Simulation summary

formula & symmetry & system & theory & remark & result \\
\hline
BaCrHO2 & Ama2, no. 40 & - & DFT-r2SCAN & - & crystallographic density Dx 5.76 g/cc; E_coh 4.82 eV atom⁻¹ \\
Fe2AlO4 spinel & Fd-3m & - & r2SCAN+U & - & magnetic moment 0.0 μB per atom \\
VMn2B3 & Cmcm, no. 63 & - & DFT-r2SCAN & the magnetic order is undecided & maximum magnetic moment on an individual atom 2.07 μ_B; volume magnetization μ0M 0.00 T; spin polarization ratio at the Fermi energy (absolute value) 0.0 %; energy by which FM order is favored over the best competing order -3.7 meV per magnetic atom \\
MgZr2Ni2 & P4/mbm, no. 127 & compare: mixture & DFT-PBEsol & - & DFT energy gap at the PBEsol level 0.00 eV \\